Relaxed structures from a DFT study of a Si vacancy near the interface of nitrided SiO2 on the polar faces of 4H-SiC

They can include metastable forms and reference structures, such as a clean host or a free molecule. Learned potentials proposed many of the starting structures, and made any amorphous part.

A periodic cell (C83H3N13O62Si121), relaxed in r2SCAN:
282
Lattice="11.0972 0 0 -0.4268 11.089 0 -0.4669 -0.38 26.8402" pbc="T T T"
C 7.981 0.74 0.532
C 2.017 2.084 0.727
C 3.284 7.324 0.725
C 0.203 7.987 0.713
C 10.127 2.993 0.772
C 6.343 6.55 0.785
N 4.995 1.404 0.925
C 1.208 5.101 0.888
N 8.37 8.824 0.907
N 5.406 9.6 0.885
N 10.538 11.004 0.896
N 7.089 3.643 0.97
N 4.188 4.313 0.99
N 9.248 5.869 1.02
N 2.443 10.275 0.96
Si 9.727 1.188 1.271
Si 6.673 1.935 1.342
Si 5.029 7.888 1.304
Si 10.035 9.333 1.318
Si 7.107 10.05 1.266
Si 1.566 0.343 1.379
Si 3.749 2.613 1.372
Si 0.755 3.369 1.426
Si 8.774 4.176 1.423
Si 5.839 4.808 1.45
Si 2.941 5.547 1.445
Si 8.055 7.119 1.437
Si 1.983 8.585 1.367
Si 4.133 10.787 1.373
Si -0.168 6.295 1.499
C 9.685 1.231 3.139
C 6.698 1.886 3.232
C 5 7.809 3.223
C 10.097 9.3 3.239
C 7.131 10.081 3.207
C 1.558 0.383 3.28
C 3.703 2.607 3.269
C 0.741 3.368 3.296
C 8.825 4.133 3.292
C 5.858 4.857 3.316
C 2.884 5.59 3.312
C 7.996 7.106 3.323
C 1.97 8.531 3.273
C 4.133 10.758 3.262
C -0.135 6.339 3.357
Si 8.848 10.633 3.842
Si 6.268 0.172 3.883
Si 3.268 0.879 3.902
Si 0.287 1.633 3.872
Si 8.393 2.399 3.86
Si 5.419 3.112 3.901
Si 2.448 3.848 3.917
Si 10.539 4.594 3.926
Si 7.562 5.369 3.93
Si 4.588 6.091 3.917
Si 1.59 6.806 3.93
Si 6.715 8.35 3.88
Si 3.699 9.031 3.88
Si 0.657 9.744 3.947
Si 9.7 7.628 3.98
C 6.265 0.155 5.784
C 3.244 0.838 5.797
C 0.246 1.56 5.763
C 8.385 2.343 5.752
C 5.417 3.102 5.791
C 2.432 3.82 5.8
C 10.542 4.573 5.803
C 7.589 5.358 5.811
C 4.594 6.078 5.804
C 1.598 6.776 5.816
C 6.741 8.333 5.79
C 3.695 9.007 5.787
C 9.779 7.707 5.913
C 0.527 9.636 5.895
Si 9.591 0.979 6.271
Si 1.508 0.318 6.416
Si 6.693 1.871 6.411
Si 3.706 2.582 6.412
Si 0.711 3.309 6.402
Si 8.837 4.072 6.401
Si 5.866 4.837 6.424
Si 2.885 5.549 6.422
Si -0.108 6.304 6.437
Si 8.029 7.098 6.446
Si 5.006 7.802 6.431
Si 4.126 10.721 6.424
Si 1.986 8.486 6.455
Si 7.108 10.04 6.478
C 10.402 8.947 6.624
C 10.181 9.169 8.146
C 9.677 1.034 8.201
C 1.585 0.337 8.283
C 6.709 1.843 8.303
C 3.734 2.579 8.29
C 0.738 3.299 8.279
C 8.833 4.055 8.271
C 5.858 4.804 8.311
C 2.887 5.535 8.299
C -0.117 6.268 8.302
C 7.993 7.02 8.323
C 5.004 7.759 8.317
C 2.024 8.48 8.339
C 7.13 9.968 8.335
C 4.145 10.706 8.318
Si 10.096 2.779 8.825
Si 7.992 0.606 8.931
Si 5.001 1.346 8.94
Si 2.035 2.048 8.884
Si 7.137 3.569 8.933
Si 4.154 4.301 8.948
Si 1.174 5.054 8.892
Si 9.281 5.769 8.933
Si 6.284 6.527 8.948
Si 8.452 8.745 8.904
Si -0.547 10.922 8.87
Si 3.303 7.25 8.964
Si 0.319 7.973 8.957
Si 5.422 9.468 8.959
Si 2.435 10.209 8.959
C 2.051 2.037 10.745
C 10.092 2.791 10.688
C -0.11 -0.147 10.797
C 7.993 0.61 10.825
C 4.999 1.34 10.835
C 7.145 3.571 10.827
C 1.175 5.071 10.753
C 9.283 5.767 10.833
C 6.286 6.521 10.842
C 8.442 8.754 10.809
C 4.156 4.3 10.858
C 3.291 7.24 10.87
C 0.292 7.983 10.865
C 5.419 9.457 10.855
C 2.432 10.2 10.868
Si 0.735 3.298 11.145
Si 9.718 1.104 11.417
Si 6.706 1.847 11.441
Si 8.876 4.027 11.427
Si 8.006 7.021 11.429
Si 7.134 9.971 11.444
Si 1.59 0.361 11.486
Si 3.71 2.572 11.464
Si 5.875 4.797 11.48
Si 2.853 5.51 11.495
Si -0.11 6.242 11.492
Si 4.996 7.725 11.501
Si 1.996 8.466 11.494
Si 10.132 9.247 11.472
Si 4.147 10.701 11.469
C 0.736 3.299 12.871
C 9.736 1.139 13.321
C 6.692 1.858 13.31
C 8.911 4.021 13.349
C 8.011 7.035 13.296
C 7.122 9.982 13.336
C 3.696 2.585 13.374
C 5.914 4.807 13.395
C 2.833 5.476 13.435
C -0.119 6.224 13.449
C 4.978 7.698 13.422
C 1.978 8.458 13.379
C 10.123 9.286 13.383
C 4.145 10.687 13.359
C 1.597 0.389 13.486
Si 6.265 0.134 13.948
Si 0.364 1.809 13.895
Si 8.417 2.33 13.917
Si 2.217 3.707 13.89
Si -0.368 4.353 13.902
Si 7.675 5.305 13.921
Si 3.694 8.958 13.937
Si 8.814 10.527 13.942
Si 3.34 0.863 14.01
Si 5.432 3.104 13.993
Si 9.687 7.558 13.959
Si 6.711 8.238 13.972
Si 4.562 5.939 14.058
Si 1.576 6.706 14.093
Si 0.726 9.719 14.072
C 0.738 3.269 15.194
O 7.97 5.43 15.537
H 6.729 8.232 15.453
O 3.647 0.949 15.637
O 8.406 2.168 15.557
O 3.497 8.923 15.561
O 8.564 10.716 15.579
N 6.311 0.39 15.695
O 4.567 5.666 15.7
N 9.516 7.758 15.672
N 5.387 3.086 15.756
N 0.743 9.413 15.822
N 1.641 6.778 15.874
Si 7.935 0.736 16.193
Si 5.066 1.447 16.3
H 0.724 3.244 16.284
Si 2.14 8.423 16.3
Si 8.998 6.302 16.435
Si 5.025 4.482 16.736
O 10.369 5.428 16.716
Si -0.617 8.764 16.704
Si 0.62 6.245 17.195
O 6.133 5.161 17.723
O 0.035 7.675 17.732
O 7.931 0.864 17.771
O 3.921 3.924 17.827
O 8.231 6.758 17.753
O 2.595 8.417 17.828
O 9.763 9.679 17.832
O 4.911 1.51 17.918
Si 6.88 6.347 18.527
O 1.166 5.654 18.628
O 5.963 7.676 18.685
O 0.282 0.645 18.822
Si 3.997 2.586 18.754
O 2.513 1.988 18.96
Si 10.012 10.465 19.22
Si 7.625 0.386 19.276
O 6.03 10.343 19.316
Si 2.473 8.856 19.363
O 2.08 10.424 19.374
Si 1.722 0.74 19.566
Si 5.541 8.839 19.735
O 9.004 -0.245 19.793
O 7.438 5.828 19.946
Si 0.687 6.383 20.041
O 3.952 8.777 19.994
O 7.412 1.739 20.132
O 10.146 6.226 20.131
O 1.434 7.844 20.1
O 4.613 2.82 20.221
O -0.376 9.809 20.563
Si 8.806 5.53 20.761
O 8.926 3.901 20.856
O 6.23 8.457 21.139
O 1.414 0.869 21.167
Si 7.915 2.719 21.333
O 1.199 5.671 21.411
Si 5.12 2.638 21.743
Si 0.206 10.68 21.829
O 6.545 3.4 21.893
O 5.427 1.092 22.145
O 8.572 6.134 22.234
O 7.584 10.444 22.155
O 8.648 1.85 22.491
Si 6.598 9.221 22.498
O 10.518 0.053 22.769
O 3.99 3.153 22.764
O 1.258 9.919 22.804
Si 8.964 0.342 22.996
Si 1.305 5.813 23.015
O 5.3 9.827 23.243
O 7.331 8.18 23.445
Si 5.273 0.258 23.525
Si 7.732 6.63 23.502
O 2.369 6.945 23.459
O 1.837 4.404 23.574
O 6.404 5.722 23.693
O -0.083 6.182 23.747
O 3.712 0.251 23.862
Si 3.192 3.689 24.056
Si 2.032 10.381 24.16
O 8.615 0.032 24.564
O 4.598 7.344 24.726
O 6.135 0.896 24.761
O 4.208 4.704 24.805
O 8.645 6.585 24.816
Si 3 7.554 24.811
Si 5.305 5.887 24.857
O 2.579 9.089 24.938
O 1.502 0.157 25.126
O 2.655 2.555 25.081
Si 10.133 6.099 25.104
O -0.048 2.195 25.2
O 8.273 2.397 25.328
O 9.984 4.511 25.445
Si 7.596 0.897 25.499
Si 1.422 1.678 25.686
Si 9.736 2.954 25.801
O 2.525 6.744 26.145
O -0.287 7.184 26.141
O 6.143 5.897 26.235
H 0.776 4.744 26.638

A periodic cell (C83H3N13O62Si121, charge -4), relaxed in r2SCAN:
282
Lattice="11.0972 0 0 -0.4268 11.089 0 -0.4669 -0.38 26.8402" pbc="T T T"
C 7.986 0.702 0.551
C 2.034 2.063 0.715
C 3.294 7.288 0.706
C 0.214 7.953 0.694
C 10.133 2.947 0.8
C 6.339 6.521 0.768
N 5.01 1.377 0.928
C 1.22 5.059 0.856
N 8.375 8.785 0.867
N 5.396 9.56 0.856
N 2.45 10.25 0.93
N 10.547 10.976 0.876
N 7.101 3.609 0.972
N 4.201 4.284 0.968
N 9.256 5.828 0.989
Si 9.743 1.134 1.334
Si 5.027 7.856 1.322
Si 10.047 9.29 1.336
Si 7.102 9.99 1.283
Si 1.572 0.321 1.388
Si 6.684 1.904 1.385
Si 3.767 2.588 1.391
Si 0.768 3.339 1.45
Si 2.947 5.514 1.446
Si 8.052 7.084 1.424
Si 1.995 8.548 1.355
Si 4.135 10.752 1.393
Si 8.784 4.147 1.462
Si 5.849 4.777 1.46
Si -0.151 6.258 1.487
C 1.574 0.387 3.238
C 9.692 1.144 3.199
C 4.992 7.774 3.215
C 1.998 8.486 3.216
C 10.128 9.241 3.2
C 7.123 10.022 3.168
C 6.718 1.854 3.259
C 3.717 2.588 3.27
C 0.75 3.338 3.3
C 8.837 4.097 3.313
C 5.864 4.828 3.312
C 2.89 5.559 3.3
C -0.104 6.289 3.307
C 7.977 7.064 3.266
C 4.139 10.731 3.264
Si 6.286 0.127 3.909
Si 3.271 0.859 3.922
Si 0.3 1.595 3.897
Si 8.424 2.348 3.921
Si 5.433 3.088 3.919
Si 2.456 3.827 3.929
Si 4.588 6.063 3.922
Si 1.589 6.793 3.919
Si 6.714 8.3 3.874
Si 3.696 9.003 3.897
Si 0.719 9.735 3.935
Si 8.836 10.49 3.9
Si 10.556 4.58 3.952
Si 7.571 5.35 3.953
Si 9.697 7.55 3.972
C 9.658 7.37 5.732
C 0.904 9.774 5.699
C 8.694 10.616 5.666
C 6.239 0.135 5.801
C 3.287 0.901 5.806
C 0.303 1.595 5.779
C 8.417 2.391 5.804
C 5.434 3.094 5.801
C 2.454 3.833 5.808
C 10.576 4.545 5.822
C 7.532 5.329 5.824
C 4.583 6.058 5.804
C 1.596 6.784 5.8
C 6.71 8.282 5.771
C 3.741 8.98 5.794
Si 1.558 0.308 6.374
Si 9.68 1.059 6.366
Si 6.719 1.851 6.407
Si 3.733 2.597 6.41
Si 0.734 3.307 6.404
Si 8.837 4.108 6.402
Si 5.856 4.82 6.42
Si 2.87 5.571 6.41
Si -0.156 6.341 6.389
Si 8.042 7.079 6.396
Si 5.025 7.788 6.411
Si 1.974 8.541 6.394
Si 7.179 10.012 6.375
Si 4.12 10.727 6.405
C 1.585 0.36 8.284
C 9.693 1.103 8.275
C 6.71 1.861 8.315
C 3.736 2.604 8.302
C 0.743 3.329 8.301
C 8.834 4.096 8.292
C 5.849 4.82 8.322
C 2.881 5.561 8.303
C -0.126 6.306 8.294
C 7.987 7.047 8.32
C 5.002 7.774 8.319
C 2.01 8.507 8.325
C 7.131 9.994 8.303
C 4.135 10.723 8.322
C 10.124 9.257 8.526
Si 8.002 0.616 8.915
Si 5 1.36 8.926
Si 2.032 2.061 8.875
Si 10.093 2.826 8.852
Si 7.139 3.592 8.922
Si 4.146 4.327 8.938
Si 1.157 5.099 8.877
Si 9.276 5.822 8.917
Si 6.292 6.552 8.93
Si 3.286 7.289 8.938
Si 0.267 8.049 8.921
Si 8.456 8.784 8.913
Si 5.435 9.499 8.927
Si 2.416 10.227 8.937
Si -0.552 10.94 8.902
C 10.089 2.842 10.723
C 7.993 0.631 10.843
C 4.996 1.363 10.844
C 2.052 2.069 10.757
C 7.141 3.596 10.839
C 1.171 5.098 10.76
C 9.275 5.807 10.848
C -0.099 -0.063 10.868
C 4.151 4.326 10.867
C 6.277 6.54 10.851
C 3.288 7.268 10.873
C 0.307 7.992 10.892
C 8.381 8.77 10.864
C 5.41 9.486 10.855
C 2.42 10.226 10.882
Si 0.736 3.331 11.145
Si 9.719 1.146 11.432
Si 6.708 1.867 11.431
Si 8.871 4.071 11.424
Si 7.989 7.054 11.437
Si 10.12 9.28 11.394
Si 1.584 0.397 11.492
Si 3.707 2.597 11.452
Si 5.869 4.822 11.467
Si 2.847 5.542 11.476
Si -0.11 6.279 11.479
Si 4.991 7.752 11.48
Si 1.985 8.487 11.488
Si 7.12 9.992 11.451
Si 4.135 10.721 11.453
C 0.737 3.325 12.882
C 6.686 1.884 13.322
C 8 7.052 13.325
C 9.723 1.175 13.356
C 3.692 2.61 13.386
C 8.902 4.051 13.37
C 5.906 4.831 13.407
C 2.828 5.503 13.442
C 4.973 7.725 13.429
C 1.976 8.487 13.402
C 10.116 9.311 13.386
C 7.11 10.013 13.362
C 4.138 10.713 13.369
C 1.597 0.418 13.521
C -0.127 6.247 13.467
Si 6.258 0.158 13.943
Si 0.359 1.835 13.902
Si 8.41 2.361 13.928
Si 2.215 3.735 13.891
Si -0.373 4.382 13.899
Si 7.666 5.33 13.928
Si 9.682 7.587 13.946
Si 3.691 8.985 13.938
Si 8.814 10.55 13.939
Si 3.333 0.886 14.013
Si 5.424 3.127 13.98
Si 4.556 5.968 14.049
Si 6.704 8.265 13.974
Si 1.568 6.732 14.078
Si 0.713 9.747 14.062
C 0.737 3.302 15.205
H 6.714 8.255 15.461
O 8.383 2.2 15.583
O 7.947 5.443 15.564
O 3.505 8.943 15.579
O 8.564 10.737 15.598
N 6.304 0.407 15.708
O 3.641 0.972 15.655
O 4.558 5.691 15.712
N 9.517 7.771 15.683
N 5.38 3.105 15.764
N 0.739 9.437 15.842
N 1.633 6.799 15.885
Si 7.929 0.753 16.183
Si 5.064 1.465 16.291
H 0.723 3.281 16.296
Si 2.136 8.445 16.287
Si 8.987 6.322 16.429
Si 5.011 4.496 16.722
Si -0.616 8.774 16.7
O 10.35 5.447 16.751
Si 0.609 6.268 17.184
O 6.113 5.165 17.735
O 7.929 0.866 17.775
O 3.915 3.937 17.84
O 8.221 6.777 17.761
O 0.027 7.691 17.754
O 2.585 8.44 17.831
O 9.754 9.682 17.845
O 4.912 1.517 17.921
Si 6.874 6.348 18.518
O 1.162 5.666 18.623
Si 4.002 2.592 18.746
O 5.953 7.676 18.699
O 0.285 0.651 18.823
O 2.515 1.996 18.975
Si 10.009 10.473 19.218
Si 7.626 0.392 19.271
O 6.036 10.341 19.333
Si 2.466 8.861 19.362
O 2.081 10.434 19.405
Si 1.719 0.749 19.575
Si 5.537 8.839 19.747
O 9.009 -0.223 19.802
O 7.428 5.814 19.938
Si 0.676 6.388 20.028
O 3.947 8.783 20.001
O 7.405 1.743 20.131
O 10.131 6.227 20.12
O 1.432 7.848 20.109
O 4.626 2.806 20.216
O -0.378 9.819 20.563
Si 8.795 5.529 20.757
O 8.918 3.897 20.865
O 6.226 8.446 21.147
O 1.392 0.887 21.171
Si 7.909 2.71 21.342
O 1.175 5.66 21.39
Si 5.118 2.614 21.741
Si 0.2 10.687 21.836
O 6.538 3.39 21.897
O 5.447 1.075 22.148
O 8.559 6.146 22.217
O 7.597 10.417 22.153
O 8.641 1.829 22.485
Si 6.603 9.204 22.512
O 3.962 3.111 22.732
O 10.509 0.047 22.772
O 1.265 9.922 22.783
Si 8.952 0.326 23.02
Si 1.267 5.788 23.003
O 5.306 9.818 23.24
O 2.303 6.941 23.436
Si 5.286 0.248 23.541
O 1.826 4.376 23.521
Si 7.726 6.6 23.511
O 7.331 8.155 23.451
O 6.4 5.688 23.66
O -0.132 6.113 23.718
O 3.718 0.238 23.834
Si 3.169 3.656 24.032
Si 2.038 10.373 24.155
O 8.593 -0.007 24.567
O 4.581 7.31 24.573
O 4.198 4.674 24.738
O 6.148 0.879 24.765
Si 5.285 5.866 24.82
O 8.636 6.533 24.811
Si 2.994 7.527 24.779
O 2.594 9.07 24.893
O 2.634 2.523 25.037
O 1.5 0.144 25.096
Si 10.125 6.041 25.121
O -0.055 2.155 25.2
O 8.285 2.348 25.327
O 9.973 4.452 25.419
Si 7.6 0.859 25.557
Si 1.415 1.654 25.709
Si 9.736 2.904 25.846
O 2.582 6.701 26.102
O -0.27 7.143 26.099
O 6.088 5.902 26.193
H 0.809 4.674 26.606

A periodic cell (C83H3N13O62Si121, charge -3, net moment 1 μB), relaxed in r2SCAN:
282
Lattice="11.0972 0 0 -0.4268 11.089 0 -0.4669 -0.38 26.8402" pbc="T T T"
C 7.986 0.703 0.547
C 2.032 2.064 0.712
C 3.291 7.289 0.701
C 0.213 7.951 0.688
C 10.133 2.945 0.799
C 6.339 6.519 0.762
N 5.008 1.377 0.926
C 1.219 5.059 0.856
N 8.374 8.786 0.868
N 5.399 9.561 0.858
N 2.45 10.251 0.931
N 10.546 10.975 0.877
N 7.099 3.609 0.972
N 4.198 4.285 0.968
N 9.254 5.827 0.992
Si 9.74 1.135 1.321
Si 5.026 7.853 1.31
Si 1.995 8.549 1.348
Si 10.048 9.289 1.317
Si 7.102 9.995 1.268
Si 1.575 0.325 1.379
Si 6.682 1.904 1.374
Si 3.764 2.59 1.384
Si 0.768 3.339 1.443
Si 2.945 5.515 1.441
Si 8.049 7.081 1.417
Si 4.135 10.754 1.384
Si 8.781 4.145 1.454
Si 5.846 4.778 1.454
Si -0.153 6.256 1.482
C 1.575 0.39 3.235
C 9.689 1.14 3.2
C 4.99 7.774 3.209
C 1.994 8.49 3.215
C 10.131 9.237 3.199
C 7.125 10.024 3.17
C 6.716 1.854 3.253
C 3.717 2.59 3.266
C 0.748 3.339 3.297
C 8.837 4.095 3.308
C 5.861 4.828 3.309
C 2.887 5.562 3.298
C -0.109 6.291 3.306
C 7.973 7.062 3.264
C 4.139 10.731 3.259
Si 8.848 10.478 3.843
Si 6.281 0.131 3.894
Si 3.276 0.863 3.916
Si 0.305 1.6 3.893
Si 8.42 2.352 3.906
Si 5.43 3.089 3.914
Si 2.456 3.829 3.926
Si 10.555 4.579 3.946
Si 7.566 5.344 3.947
Si 4.585 6.062 3.918
Si 1.586 6.794 3.917
Si 6.707 8.294 3.87
Si 3.695 9.002 3.89
Si 0.725 9.743 3.927
Si 9.688 7.542 3.963
C 9.644 7.393 5.732
C 0.883 9.786 5.7
C 8.7 10.608 5.668
C 6.269 0.129 5.791
C 3.303 0.898 5.801
C 0.315 1.604 5.778
C 8.422 2.36 5.794
C 5.438 3.09 5.798
C 2.456 3.834 5.805
C 10.57 4.554 5.817
C 7.535 5.313 5.819
C 4.581 6.056 5.801
C 1.59 6.79 5.799
C 6.701 8.268 5.771
C 3.732 8.984 5.788
Si 1.574 0.317 6.381
Si 9.716 1.09 6.397
Si 6.718 1.85 6.413
Si 3.736 2.599 6.413
Si 0.739 3.323 6.408
Si 8.841 4.098 6.404
Si 5.854 4.817 6.423
Si 2.867 5.573 6.413
Si -0.16 6.353 6.396
Si 8.033 7.062 6.404
Si 5.009 7.781 6.415
Si 1.963 8.545 6.401
Si 7.148 9.975 6.409
Si 4.13 10.722 6.408
C 1.588 0.363 8.284
C 9.698 1.102 8.281
C 6.712 1.859 8.313
C 3.737 2.605 8.3
C 0.743 3.333 8.299
C 8.833 4.09 8.288
C 5.848 4.819 8.32
C 2.879 5.563 8.301
C -0.13 6.311 8.293
C 7.984 7.043 8.32
C 4.998 7.773 8.318
C 2.006 8.51 8.324
C 7.132 9.988 8.309
C 4.14 10.723 8.318
C 10.118 9.262 8.497
Si 8.001 0.617 8.923
Si 5 1.361 8.931
Si 2.033 2.065 8.88
Si 10.097 2.831 8.861
Si 7.138 3.592 8.927
Si 4.144 4.328 8.943
Si 1.156 5.103 8.881
Si 9.275 5.819 8.922
Si 6.288 6.55 8.936
Si 3.281 7.29 8.943
Si 0.261 8.055 8.926
Si 8.461 8.778 8.925
Si 5.43 9.494 8.938
Si 2.419 10.229 8.941
Si -0.546 10.935 8.915
C 10.089 2.841 10.725
C 7.994 0.63 10.841
C 4.996 1.364 10.842
C 2.052 2.07 10.757
C 7.141 3.595 10.838
C 1.169 5.101 10.759
C 9.274 5.806 10.847
C 6.276 6.541 10.85
C -0.098 -0.067 10.869
C 4.15 4.327 10.866
C 3.285 7.27 10.872
C 0.301 7.998 10.889
C 8.385 8.77 10.865
C 5.411 9.485 10.856
C 2.422 10.227 10.879
Si 0.737 3.333 11.15
Si 9.72 1.145 11.438
Si 6.707 1.868 11.436
Si 8.87 4.07 11.43
Si 7.988 7.053 11.441
Si 10.119 9.281 11.418
Si 1.586 0.398 11.498
Si 3.707 2.598 11.456
Si 5.868 4.822 11.472
Si 2.846 5.542 11.481
Si -0.112 6.281 11.483
Si 4.989 7.751 11.485
Si 1.983 8.489 11.49
Si 7.121 9.991 11.457
Si 4.136 10.722 11.458
C 0.737 3.325 12.883
C 6.686 1.884 13.321
C 8 7.052 13.324
C 9.723 1.175 13.355
C 3.691 2.61 13.384
C 8.902 4.051 13.369
C 5.906 4.831 13.405
C 2.828 5.504 13.44
C 4.972 7.725 13.428
C 1.975 8.488 13.398
C 10.115 9.312 13.389
C 7.11 10.013 13.361
C 4.138 10.714 13.368
C 1.597 0.418 13.518
C -0.127 6.248 13.464
Si 6.258 0.159 13.947
Si 0.359 1.836 13.905
Si 8.409 2.36 13.93
Si 2.215 3.736 13.894
Si -0.372 4.383 13.902
Si 7.665 5.33 13.931
Si 3.689 8.985 13.939
Si 8.812 10.551 13.944
Si 3.333 0.887 14.015
Si 5.424 3.127 13.984
Si 9.681 7.587 13.952
Si 6.703 8.264 13.977
Si 4.555 5.967 14.052
Si 1.568 6.733 14.082
Si 0.714 9.747 14.067
C 0.737 3.302 15.206
H 6.712 8.255 15.463
O 8.384 2.199 15.583
O 7.949 5.444 15.562
O 3.502 8.944 15.577
O 8.562 10.738 15.598
N 6.303 0.409 15.707
O 3.641 0.972 15.653
O 4.557 5.69 15.71
N 9.514 7.773 15.683
N 5.38 3.106 15.763
N 0.738 9.436 15.84
N 1.634 6.8 15.882
Si 7.928 0.755 16.189
Si 5.064 1.466 16.294
H 0.723 3.28 16.297
Si 2.136 8.445 16.291
Si 8.988 6.321 16.433
Si 5.012 4.497 16.725
O 10.354 5.446 16.742
Si -0.617 8.775 16.703
Si 0.611 6.266 17.185
O 6.116 5.168 17.732
O 0.028 7.691 17.75
O 7.926 0.868 17.778
O 3.915 3.938 17.839
O 8.225 6.774 17.764
O 2.587 8.439 17.832
O 9.754 9.683 17.844
O 4.912 1.519 17.921
Si 6.875 6.348 18.521
O 1.163 5.665 18.62
Si 4.001 2.594 18.749
O 5.956 7.676 18.697
O 0.287 0.649 18.823
O 2.516 1.996 18.976
Si 10.01 10.472 19.219
Si 7.626 0.391 19.275
O 6.036 10.341 19.334
Si 2.468 8.861 19.364
O 2.084 10.433 19.405
Si 1.722 0.748 19.576
Si 5.539 8.838 19.747
O 9.009 -0.225 19.802
O 7.429 5.813 19.939
Si 0.678 6.387 20.027
O 3.949 8.779 20.001
O 7.407 1.741 20.136
O 10.133 6.225 20.12
O 1.433 7.846 20.107
O 4.627 2.809 20.217
O -0.378 9.816 20.563
Si 8.798 5.528 20.756
O 8.921 3.897 20.867
O 6.228 8.445 21.148
O 1.396 0.884 21.172
Si 7.912 2.711 21.344
O 1.178 5.658 21.39
Si 5.122 2.615 21.741
Si 0.202 10.684 21.834
O 6.541 3.389 21.902
O 5.444 1.075 22.148
O 8.563 6.146 22.218
O 7.597 10.419 22.156
O 8.645 1.831 22.49
Si 6.604 9.204 22.511
O 3.968 3.114 22.736
O 10.514 0.045 22.774
O 1.265 9.918 22.785
Si 8.958 0.326 23.015
Si 1.273 5.787 22.999
O 5.307 9.815 23.243
O 2.314 6.936 23.436
Si 5.284 0.246 23.538
O 1.826 4.375 23.527
Si 7.726 6.603 23.505
O 7.333 8.158 23.454
O 6.397 5.694 23.659
O -0.124 6.117 23.722
O 3.718 0.235 23.844
Si 3.172 3.658 24.031
Si 2.037 10.369 24.154
O 8.601 -0.001 24.568
O 4.582 7.314 24.605
O 4.197 4.677 24.747
O 6.145 0.876 24.766
Si 5.286 5.866 24.82
O 8.634 6.531 24.811
Si 2.991 7.526 24.78
O 2.587 9.067 24.902
O 2.637 2.526 25.042
O 1.501 0.141 25.102
Si 10.124 6.044 25.113
O -0.056 2.156 25.2
O 8.28 2.354 25.332
O 9.976 4.456 25.43
Si 7.6 0.862 25.543
Si 1.418 1.655 25.699
Si 9.736 2.906 25.838
O 2.565 6.701 26.104
O -0.277 7.146 26.102
O 6.099 5.889 26.194
H 0.807 4.677 26.606
